Computed values

According to rVV10, TiZrVTe$_{6}$ [Cm, no. 8] ((001) plane strained biaxially by +1.6%) has a mean atomic volume of 29.4 A^3/atom.